Simulation summary

[HSE06 on r²SCAN geometries] InGaZnO4 in a low-density amorphous state at 5.53 g/cm³, In atom (neighbours O at 2.07, 2.13, 2.13, 2.14 and 2.20 Å; nearest metal In at 3.21 Å; 2.72 Å from the defect) at an O vacancy holding one H (charge 0; as H on metal; the missing O was bonded to 4 In; nearest metals In at 2.1 Å, In at 2.2 Å, In at 2.6 Å, In at 2.7 Å and Ga at 3.6 Å) (remark: a learned potential made the glass; this form is never the stable one in HSE06): local s spin magnetization inside the PAW sphere = -0.001 electrons, p-orbital spin population in the atom's PAW sphere = -0.001 electrons, d-orbital spin population in the atom's PAW sphere = 0.000 electrons